Calculated properties

rev-vdW-DF2 gives cubic P (#205) a strong optical absorption onset E<sub>onset</sub> at 10 μm⁻¹ of 2.107 eV, a reflectance R at λ = 589 nm of 31.21 %, a 589 nm refractive index of 3.464, an imaginary part of the refractive index at 589 nm of 0.464, a 193 nm refractive index of 2.776 and an imaginary part of the refractive index at 193 nm of 0.462. Experimentally, P (I-43m) has a refractive index of 2.1442 (at 589 nm, isotropic form). DFT (r2SCAN) predicts that MgSiO<sub>3</sub> ilmenite has a strong optical absorption onset E<sub>onset</sub> at 10 μm⁻¹ of 7.899 eV, a reflectance R at λ = 589 nm of 6.882 %, a 589 nm refractive index of 1.711, an imaginary part of the refractive index at 589 nm of 0.000, a 193 nm refractive index of 1.880 and an imaginary part of the refractive index at 193 nm of 0.000. Experiment gives MgSiO3 (enstatite (orthorhombic)) a refractive index of 1.65 (at 589 nm, single value). hybrid DFT (HSE06) predicts that trigonal HgCd<sub>7</sub>S<sub>6</sub>Se<sub>2</sub> (#156) has a strong optical absorption onset E<sub>onset</sub> at 10 μm⁻¹ of 3.092 eV, a reflectance R at λ = 589 nm of 18.97 %, a 589 nm refractive index of 2.517, an imaginary part of the refractive index at 589 nm of 0.236, a 193 nm refractive index of 2.601 and an imaginary part of the refractive index at 193 nm of 1.415. DD-RSH-CAM predicts that trigonal ZnO (#156) has a strong optical absorption onset E<sub>onset</sub> at 10 μm⁻¹ of 3.419 eV, a reflectance R at λ = 589 nm of 9.719 %, a 589 nm refractive index of 1.906, an imaginary part of the refractive index at 589 nm of 0.000, a 193 nm refractive index of 1.846 and an imaginary part of the refractive index at 193 nm of 0.329. In the lab, ZnO (P63mc) shows a refractive index of 2.01 (average index). AK13 predicts that orthorhombic Ba<sub>2</sub>Mg<sub>2</sub>SiGe (#26) has a strong optical absorption onset E<sub>onset</sub> at 10 μm⁻¹ of 1.525 eV, a reflectance R at λ = 589 nm of 47.14 %, a 589 nm refractive index of 4.474, an imaginary part of the refractive index at 589 nm of 1.973, a 193 nm refractive index of 0.719 and an imaginary part of the refractive index at 193 nm of 1.708. TPSS gives trigonal SrZrTeO<sub>6</sub> (#149) a strong optical absorption onset E<sub>onset</sub> at 10 μm⁻¹ of 3.975 eV, a reflectance R at λ = 589 nm of 11.36 %, a 589 nm refractive index of 2.017, an imaginary part of the refractive index at 589 nm of 0.000, a 193 nm refractive index of 2.157 and an imaginary part of the refractive index at 193 nm of 0.612. QSGW gives rhombohedral CoCl<sub>3</sub> (#148) a strong optical absorption onset E<sub>onset</sub> at 10 μm⁻¹ of 5.010 eV, a reflectance R at λ = 589 nm of 12.80 %, a 589 nm refractive index of 2.115, an imaginary part of the refractive index at 589 nm of 0.000, a 193 nm refractive index of 2.825 and an imaginary part of the refractive index at 193 nm of 1.384. r²SCAN50 gives monoclinic AuNCO (#6) (lattice fixed to that of AgNCO) a strong optical absorption onset E<sub>onset</sub> at 10 μm⁻¹ of 4.028 eV, a reflectance R at λ = 589 nm of 17.91 %, a 589 nm refractive index of 2.468, an imaginary part of the refractive index at 589 nm of 0.000, a 193 nm refractive index of 2.564 and an imaginary part of the refractive index at 193 nm of 1.645. DFT (PBEsol) predicts that orthorhombic AgH<sub>2</sub>OCl (#51) has a strong optical absorption onset E<sub>onset</sub> at 10 μm⁻¹ of 3.789 eV, a reflectance R at λ = 589 nm of 12.03 %, a 589 nm refractive index of 2.062, an imaginary part of the refractive index at 589 nm of 0.016, a 193 nm refractive index of 1.933 and an imaginary part of the refractive index at 193 nm of 0.692. v2-sregTM predicts that HgGeS (P3m1) has a strong optical absorption onset E<sub>onset</sub> at 10 μm⁻¹ of 1.413 eV, a reflectance R at λ = 589 nm of 39.03 %, a 589 nm refractive index of 3.554, an imaginary part of the refractive index at 589 nm of 1.606, a 193 nm refractive index of 1.464 and an imaginary part of the refractive index at 193 nm of 2.121. rev-vdW-DF2 predicts that monoclinic As<sub>2</sub>S<sub>3</sub> (#11) (lattice fixed to that of Sb<sub>2</sub>S<sub>3</sub>) (remark: doubtful) has a strong optical absorption onset E<sub>onset</sub> at 10 μm⁻¹ of 1.126 eV. hybrid DFT (HSE06) gives trigonal GePt<sub>2</sub>S<sub>4</sub>Se<sub>2</sub> (#156) (lattice fixed to that of SnPt<sub>2</sub>S<sub>4</sub>Se<sub>2</sub>) a strong optical absorption onset E<sub>onset</sub> at 10 μm⁻¹ of 1.796 eV, a reflectance R at λ = 589 nm of 43.75 %, a 589 nm refractive index of 4.604, an imaginary part of the refractive index at 589 nm of 1.157, a 193 nm refractive index of 2.245 and an imaginary part of the refractive index at 193 nm of 1.592.